Calculations on IrCoSi (P4/nmm) with DFT-LDA yield a formation energy of -0.5 eV/atom. Calculations on BiSF (P3m1) with PET-MAD-S 1.6+D3(BJ) (machine-learned potential) yield a formation energy of -1.4 eV/atom. Calculations on FeCoF6 (R-3) with DFT (PBEsol) yield a formation energy of -1.9 eV/atom. With r2SCAN meta-GGA, we obtain for stannite-type Cu2CdGeTe4 a formation energy of -0.2 eV/atom. With rVV10, we obtain for C7H5I2NO2 (P-1) a formation energy of -0.2 eV/atom. With SevenNet-l3i5 (machine-learned potential), we obtain for Ga4NP2As (Pmm2) a formation energy of -0.2 eV/atom. With r2SCAN meta-GGA, we obtain for Ca2LaPt2PdSn3 (Amm2) a formation energy of -1.0 eV/atom. Calculations on Mg2CoCuO6 (R3) with DFT (PBEsol) (remark: doubtful) yield a formation energy of -1.4 eV/atom. Calculations on MoWSi4 (P4/nmm) with MACE-MPA-0 (machine-learned potential) yield a formation energy of -0.4 eV/atom. Calculations on MgLi5 (P-62m) with SCAN (remark: doubtful: it includes the strain energy of another functional's geometry) yield a formation energy of 0.0 eV/atom. Calculations on AgCo7 (P-6m2) with DFT (PBEsol) yield a formation energy of 0.2 eV/atom. Calculations on CSi5 (P2/c) with DFT (PBEsol) yield a formation energy of 0.1 eV/atom.